DFT results

NbWMo2Se8 [Cm] / rVV10 / near-Fermi-level density of states (DOS, window half-width ≈ 0.4 eV) 0.369 states/eV per atom
BaMgAu2, (11-20) film, about 14 Å thick (on the ordered crystal's own axes), with Pd for the outermost Au / DFT (PBEsol) / near-Fermi-level density of states (DOS, window half-width ≈ 0.2 eV) 0.410 states/eV per atom
TiAu9 [C2/m] / r2SCAN meta-GGA / a-axis lattice constant 9.146 angstrom / lattice parameter b 4.060 angstrom / unit cell dimension c 9.326 angstrom
Zr3TiVGe3 [P-31m], substitutional antimony on the germanium site, site fraction 1/12 / r2SCAN+SOC / near-Fermi-level density of states (DOS, window half-width ≈ 0.4 eV) 0.561 states/eV per atom
Ga2Al2AsSb3 [P-4m2], substitutional indium on the gallium site, site fraction 1/8 / DFT (PBEsol) / substitution energy E_sub 0.15 eV
AuAg3 [Pnma], Ga substituting for Au, 1 in 8 / r2SCAN meta-GGA / a-axis lattice constant 5.013 angstrom / lattice parameter b 9.505 angstrom / unit cell dimension c 5.805 angstrom / average distance from the dopant site to its 12 nearest neighbors 2.882 angstrom / volumetric strain based on volume per atom -0.331 %
ytterbium disilicate, (110) surface slab, t ≈ 11 Å, outermost O atoms replaced with Se / r2SCAN meta-GGA (remark: 4f levels left out) / ionization potential (IP) 6.85 eV
Al5AsTe2Se2 [Immm] / HSE06 hybrid DFT / E_f -0.36 eV per atom
Zr4SnC2Sb [P-6m2] / HSE06 hybrid DFT (remark: doubtful: it includes the strain energy of another functional's geometry) / E_f -0.93 eV per atom
C15 Laves phase BaPt2, substitutional palladium on the platinum site, site fraction 1/16 / optB86b-vdW / near-Fermi-level density of states (DOS, window half-width ≈ 0.4 eV) 0.475 states/eV per atom
RuFeSi [Cmcm], (1 0 0) face, 3.8 Å slab / HSE06 hybrid DFT (remark: doubtful) / electron work function 5.18 eV
Ir3Al4 [R-3m] / TPSS / near-Fermi-level density of states (DOS, window half-width ≈ 0.4 eV) 0.394 states/eV per atom
HfZrTi3N5 [I4mm], neutral titanium-on-hafnium antisite, 50-atom host supercell, chemical potentials taken from the elemental phases / r2SCAN+SOC (remark: doubtful: it includes the strain energy of another functional's geometry) / defect formation energy -0.08 eV
CeRu2P2 [I4/mmm], (1 0 0) face, 4.0 Å slab / r2SCAN meta-GGA / mean NN distance 2.405 angstrom / film thickness measured between the outermost atomic centers 2.825 angstrom / shortest interatomic contact 2.299 angstrom
Co3PdNi3 [I4mm] / WC / near-Fermi-level density of states (DOS, window half-width ≈ 0.2 eV) 1.198 states/eV per atom / spin polarization P close to the Fermi level -73.70 % / largest single-site spin moment (m_max) 1.780 Bohr magnetons
hafnium triselenide, atomically thin sheet / r2SCAN+SOC / calculated largest spacing between adjacent energy levels near the Fermi level 0.700 eV / calculated HOMO-LUMO energy gap ΔEHL 0.700 eV
CaIn6Sn [P4/mmm], substitutional magnesium on the indium site (site 1 of 2), site fraction 1/24 / DFT (PBEsol) (remark: doubtful) / near-Fermi-level density of states (DOS, window half-width ≈ 0.4 eV) 0.429 states/eV per atom
In2Al4P5As [P3m1], neutral arsenic-on-phosphorus antisite (site 4 of 5), 48-atom supercell / r2SCAN0 / calculated largest spacing between adjacent energy levels near the Fermi level 2.952 eV / calculated HOMO-LUMO energy gap ΔEHL 2.952 eV
Ca6ZnAl [C2/m] / HSE06 hybrid DFT / near-Fermi-level density of states (DOS, window half-width ≈ 0.4 eV) 0.622 states/eV per atom
Ag9BS6 [P1], neutral vacancy on the silver sublattice (site 9 of 9), 32-atom host supercell, chemical potentials taken from the elemental phases / MS0 (remark: doubtful: it includes the strain energy of another functional's geometry) / defect formation energy 0.27 eV
BaSc2HfO6 [Pmc21], neutral Sc vacancy, 40-atom cell, from the pure elements / r2SCAN+D3(BJ) (remark: doubtful: it includes the strain energy of another functional's geometry) / defect formation energy 13.07 eV
ScCo2ZnGe2 [P-3m1], (11-20) face, 5.9 Å slab / HSE06 hybrid DFT / near-Fermi-level density of states (DOS, window half-width ≈ 0.2 eV) 0.523 states/eV per atom
WTaAs3 [C2/m], (001) surface, 8.0 Å film / DFT (PBEsol) / near-Fermi-level density of states (DOS, window half-width ≈ 0.2 eV) 0.520 states/eV per atom
In2Al2P3As [Cm], neutral vacancy on the aluminum sublattice (next to 4 P), 32-atom supercell / r2SCAN meta-GGA / mean outward displacement of first-shell atoms from the defect site -0.014 angstrom / largest displacement of a host atom 0.306 angstrom